r²SCAN run on Sc₂FePd in P4/mmm, tetragonal finished: formation energy from the elements = -0.4 eV/atom
r²SCAN run on La₃Pd₃In₂Sn in Amm2, orthorhombic finished: formation energy from the elements = -0.9 eV/atom
r²SCAN run on Pd₂CuAg in R3m, rhombohedral finished: formation energy from the elements = -0.1 eV/atom
r²SCAN run on RaZn₂Si₂O₇ in Cmcm, orthorhombic finished: formation energy from the elements = -2.7 eV/atom